Calculated properties

DFT-HSE06 predicts that Sn2Te3 (R-3m) has a heat of formation of -0.20 eV atom⁻¹.
DFT-r2SCAN predicts that CuSn2Sb3(001) (Cc) has a surface energy per unit area of 0.53 J m⁻².
r2SCAN+rVV10 gives thoreaulite (SnTa2O6) a crystallographic density Dx of 8.31 g/cm³, an energy relative to the most stable decomposition products of -31 meV/atom and an atomisation energy per atom of 6.93 eV atom⁻¹.
Meep, on PBEsol gives Sc4Mg3Zn (P4/mmm) (gap: HSE06, wavelength: 365, period: 100, width: 30, height: 150) a wire-grid PER at 365 nm of 15.1 dB and an optical transmission through the wire-grid polarizer (WGP) at 365 nm of 60 %.
Boltzmann equation in the hybrid HSE06 gives BYF (BaY2F8) (C2/m) (temperature: 300) a HSE06-BTE ⟨κl⟩ at 300 K of 2.33 W/mK, a HSE06-BTE phonon thermal conductivity at 300 K, minimised over all directions of 2.01 W/mK, a ratio of largest to smallest principal lattice thermal conductivity at 300 K from the phonon Boltzmann equation at the HSE06 level of 1.40, a mean frequency-normalised phonon linewidth at 300 K from HSE06 Boltzmann transport of 4.00 % and a coherence (tunnelling) conductivity normalised to total κL at 300 K (HSE06 + BTE) of 21.00 %. When BaY2F8 (C2/m) is measured, the thermal conductivity is 3.5 W/(m K) (monoclinic, 300 K).
derived from AMSET without the carriers' screening of phonons (r2SCAN's bands fitted to HSE06's, with spin-orbit coupling), and from the phonons' Boltzmann equation (r2SCAN) gives LaMg2ZnP3 (P63/mmc) a peak p-type ZT at 600 K with the lattice thermal conductivity scaled from 300 K of 0.1133.
r2SCAN+rVV10 gives fcc praseodymium(100) (Fm-3m) a vacuum work function of 2.76 eV. Experimentally, Pr (hexagonal, P63/mmc) has a work function of 2.7 eV (photoelectric).
DFT-r2SCAN predicts that BaCaMgP2 (Cmc21) (temperature: 300) has a κL along c at 300 K (r2SCAN-BTE) of 2.46 W/mK.
DFT-r2SCAN predicts that LaVN3 (P1) has a lattice thermal conductivity along the most conductive direction at 300 K (BTE, r2SCAN) of 8.73 W/mK.
DFT-HSE06 gives Na3Cu2FeO6 (C2/m) (temperature: 300, grain: 50) a relative contribution of four-phonon processes to the scattering of heat-carrying modes at 300 K, from the Boltzmann transport equation with HSE06 of 15.7 %, a Λ50 at 300 K (phonon BTE, HSE06) of 11.3 nm and a fraction of bulk lattice thermal conductivity retained at a grain size of 50 nm at 300 K (HSE06) of 74.1 %.
r2SCAN+rVV10 gives KPrTe2 (R-3m) (remark: 4f moments left out) a total magnetic moment per atom of 0.00 μB/atom.
DFT-HSE06 predicts that cubic perovskite barium metasilicate has a calculated electronic band gap of 3.15 eV.
Meep, on r2SCAN predicts that Ba3InO (Pm-3m) has a wire-grid PER at 193 nm of 2.7 dB and an optical transmission through the wire-grid polarizer (WGP) at 193 nm of 20 %.
DFT-r2SCAN predicts that Y2IrGa (P21/m) has an atomic volume of 22.5 Å3/atom.
phonons at Γ and the response to a field (r2SCAN) predicts that NaZn2InTe4 (I-42m) has a relative permittivity εr (static, AMSET input) of 10.1 and an effective PO phonon energy ħω_PO of 21 meV.
DFT-r2SCAN predicts that Ti2W2C3 (C2/m) has a crystallographic density Dx of 10.54 g/cm³, an energy relative to the most stable decomposition products of 57 meV/atom, an atomisation energy per atom of 7.46 eV atom⁻¹ and a Fermi-level density of states of 0.32 per eV per atom.